Computed values

gas-phase Mo(CO)5···Si(OH)2(OSiH3)2 prereaction complex leading to MoH(OSi(OH)(OSiH3)2)(CO)5, singlet; second reactant: a molecular model of a geminal silanol; surface modeled: silica; ωB97X-D3(BJ); H-O internuclear distance for the bond broken in going from reactants to products 0.96 angstrom; Mayer bond order of the H–O bond broken in the reaction 0.91; molybdenum–hydrogen distance for the bond that the reaction forms 2.90 angstrom; Mo-H MBO (bond formed on reaction) 0.00; molybdenum–oxygen distance for the bond that the reaction forms 2.33 angstrom; Mo-O MBO (bond formed on reaction) 0.17